DFT results

Task: estimate the r2SCAN+rVV10 result for interstitial argon in Hg3Se4Zn in I-42m.
Answer: excess volume of the cell with one added Ar atom over the pristine cell 18.2 Å3 and change in total magnetic moment of the cell on adding one Ar atom 0.00 μ_B